DFT results

With DFT (r2SCAN), we obtain for HfTaN2 (Pbcm) a spectral reflectance R(λ) at 450 nm of 37 %, a spectral reflectance R(λ) at 550 nm of 34 %, a spectral reflectance R(λ) at 633 nm of 33 % and a spectral reflectance R(λ) at 650 nm of 40 %.

With DFT (r2SCAN), we obtain for tetragonal La2Ni3AlSi4 (P-4m2, #115) a spectral reflectance R(λ) at 450 nm of 46 %, a spectral reflectance R(λ) at 550 nm of 46 %, a spectral reflectance R(λ) at 633 nm of 47 % and a spectral reflectance R(λ) at 650 nm of 48 %.

With DFT (r2SCAN), we obtain for Mg5Cu4Zn (P4/mmm) a spectral reflectance R(λ) at 450 nm of 83 %, a spectral reflectance R(λ) at 550 nm of 85 %, a spectral reflectance R(λ) at 633 nm of 83 % and a spectral reflectance R(λ) at 650 nm of 82 %.

With DFT (r2SCAN), we obtain for monoclinic Hf4CS5 (C2/m, #12) a spectral reflectance R(λ) at 450 nm of 37 %, a spectral reflectance R(λ) at 550 nm of 41 %, a spectral reflectance R(λ) at 633 nm of 38 % and a spectral reflectance R(λ) at 650 nm of 37 %.

Calculations on orthorhombic Sr2MgRh2 (Immm, #71) with DFT (r2SCAN) yield a spectral reflectance R(λ) at 450 nm of 44 %, a spectral reflectance R(λ) at 550 nm of 46 %, a spectral reflectance R(λ) at 633 nm of 49 % and a spectral reflectance R(λ) at 650 nm of 49 %.

With DFT (r2SCAN), we obtain for hexagonal Y2Ni3Cu (P6_3/mmc, #194) a spectral reflectance R(λ) at 450 nm of 58 %, a spectral reflectance R(λ) at 550 nm of 61 %, a spectral reflectance R(λ) at 633 nm of 65 % and a spectral reflectance R(λ) at 650 nm of 65 %.

Calculations on MgNiZn (Imma) with DFT (r2SCAN) yield a spectral reflectance R(λ) at 450 nm of 56 %, a spectral reflectance R(λ) at 550 nm of 51 %, a spectral reflectance R(λ) at 633 nm of 55 % and a spectral reflectance R(λ) at 650 nm of 55 %.

With DFT (r2SCAN), we obtain for tetragonal Fe3Au2 (I4/mmm, #139) a spectral reflectance R(λ) at 450 nm of 55 %, a spectral reflectance R(λ) at 550 nm of 57 %, a spectral reflectance R(λ) at 633 nm of 63 % and a spectral reflectance R(λ) at 650 nm of 65 %.

Calculations on rhombohedral PbFe(BO3)2 (R-3, #148) with r2SCAN+U yield a spectral reflectance R(λ) at 450 nm of 14 %, a spectral reflectance R(λ) at 550 nm of 25 %, a spectral reflectance R(λ) at 633 nm of 28 % and a spectral reflectance R(λ) at 650 nm of 27 %.

With DFT (r2SCAN), we obtain for monoclinic Mg2Ag2Al (C2/c, #15) a spectral reflectance R(λ) at 450 nm of 76 %, a spectral reflectance R(λ) at 550 nm of 68 %, a spectral reflectance R(λ) at 633 nm of 66 % and a spectral reflectance R(λ) at 650 nm of 65 %.

Calculations on Pt12AgSb3 (P4/mmm) with DFT (r2SCAN) yield a spectral reflectance R(λ) at 450 nm of 62 %, a spectral reflectance R(λ) at 550 nm of 61 %, a spectral reflectance R(λ) at 633 nm of 60 % and a spectral reflectance R(λ) at 650 nm of 60 %.

With DFT (r2SCAN), we obtain for hexagonal Zr5Sb3As (P6_3/mcm, #193) a spectral reflectance R(λ) at 450 nm of 42 %, a spectral reflectance R(λ) at 550 nm of 47 %, a spectral reflectance R(λ) at 633 nm of 58 % and a spectral reflectance R(λ) at 650 nm of 60 %.